{"compound": "Mg₂AuAg", "space_group": "Fm3̄m", "method": "vdW-DF2", "cell volume per atom [Å³ per atom]": 19.4}
{"compound": "LuMgTi₄Co₆", "space_group": "I4/mmm", "method": "PBEsol+SOC", "density of states N(E) averaged over approximately E_F ± 0.4 eV [states/eV per atom]": 0.769, "largest atomic spin magnetic moment [Bohr magnetons]": 0.740, "largest orbital moment magnitude on any atom [Bohr magnetons]": 0.029}